{"compound": "wurtzite magnesia", "lab value": "MgO (rocksalt, Fm-3m): band gap 7.67 eV (direct)", "method": "GW (G0W0@PBE)", "calculated band gap [eV]": 5.67}
{"compound": "ordered PtGe0.5Si0.5", "space_group": "Pmma", "system": "(001)-plane biaxial strain: -2%", "method": "r2SCAN", "calculated band gap [eV]": 0.00}
{"compound": "Sn4S3Te5", "space_group": "Pm", "system": "on the lattice of W4S3Te5", "method": "r2SCAN+D3(BJ)", "calculated band gap [eV]": 0.00}
{"compound": "LiC", "space_group": "Immm", "system": "+2% (001) biaxial strain, out-of-plane dimension fixed", "method": "PBE", "calculated band gap [eV]": 3.45}
{"compound": "m-hafnium dioxide", "system": "+3% [010] uniaxial strain", "lab value": "unstrained HfO2 (monoclinic, P21/c): band gap 5.7 eV", "method": "mBJ", "calculated band gap [eV]": 5.61}
{"compound": "TaGe2Sb", "space_group": "R3m", "system": "(0001)-plane biaxial strain: +3%", "method": "PBEsol", "calculated band gap [eV]": 0.00}
{"compound": "YSbO4", "space_group": "Cmmm", "system": "under 7.5 GPa pressure", "method": "PBE0", "calculated band gap [eV]": 3.88}
{"compound": "HfTa2NbN4", "space_group": "Cmmm", "method": "PBE", "calculated band gap [eV]": 0.00}